DFT results

- InMe3 adsorbed on fluorinated wurtzite ZnO(0001), with 5.6 bridging F per nm², coverage 0.92 per nm², intact: r2SCAN+rVV10 (remark: the slab has an unscreened polarization field; at best metastable, as a reacted form is lower in r2SCAN+rVV10; a bond of the surface opens) min. d(In–Zn), adsorbate In to surface Zn 2.91 Å, min. d(In–F), adsorbate In to surface F 2.18 Å, min. d(C–Zn), adsorbate C to surface Zn 2.11 Å, largest change in indium-carbon bond length on adsorption 0.256 Å, largest change in carbon-hydrogen bond length on adsorption 0.013 Å